Computed values

When a PKA on the Sb sublattice of Sb2Te3 (tetradymite structure, bonded to 6 Te, 140-atom cell at 0 K, at r2SCAN+rVV10's lattice, kicked along [-0.07 1 -0.93 -0.04], 44° from pointing at a bonded neighbour, on a line that passes 2.0 Å from the Sb atom 3.8 Å ahead) is calculated with r2SCAN molecular dynamics (remark: not checked against measurements; from the kinematics of one head-on collision with a free atom), the minimum H ion energy to give the threshold recoil (for any lasting damage) is 292 eV, the minimum He ion energy to give the threshold recoil (for any lasting damage) is 77.2 eV, the minimum B ion energy to give the threshold recoil (for any lasting damage) is 31.8 eV, the minimum F ion energy to give the threshold recoil (for any lasting damage) is 20.4 eV, the minimum Ar ion energy to give the threshold recoil (for any lasting damage) is 12.8 eV and the minimum As ion energy to give the threshold recoil (for any lasting damage) is 10.1 eV.

When a PKA on the O sublattice of HfO2 (monoclinic baddeleyite structure, axes a < b < c, β = 99°, bonded to 4 Hf, 192-atom cell at 0 K, kicked along [1 0.58 -0.25], 31° from pointing at a bonded neighbour, on a line that passes 1.0 Å from the O atom 2.8 Å ahead) is calculated with r2SCAN molecular dynamics (remark: this method missed its lab check in oxides; from the kinematics of one head-on collision with a free atom), the minimum H ion energy to give the threshold recoil (for any lasting damage) is 153 eV, the minimum He ion energy to give the threshold recoil (for any lasting damage) is 53.4 eV, the minimum B ion energy to give the threshold recoil (for any lasting damage) is 35.5 eV, the minimum F ion energy to give the threshold recoil (for any lasting damage) is 34.5 eV, the minimum Ar ion energy to give the threshold recoil (for any lasting damage) is 41.9 eV and the minimum As ion energy to give the threshold recoil (for any lasting damage) is 59.0 eV.